First-principles data

GGA-PBE predicts that Sr2HfNbO6 [#123] has a mean atomic volume of 13.8 Å3/atom.